rutile SnO2 (P42/mnm), Pt on Sn's site, charge +1, spin 1/2, about D2h symmetry, nucleus: Sn with 6 O at 2.06 to 2.07 Å, 4.77 Å from the atom with the most spin, mean of 4 alike / DFT-HSE06 (remark: the isotropic part lacks core polarization) / A(¹¹⁹Sn) principal value (smallest in magnitude): 1.69 MHz / intermediate-magnitude principal component of the tin-119 hyperfine interaction: 2.56 MHz / principal ¹¹⁹Sn hyperfine coupling constant of largest magnitude: 2.67 MHz